With DFT (r2SCAN), we obtain for Na$_3$VO$_4$ [I$\bar{4}$3m, cubic] a volume of 13 Å³/atom.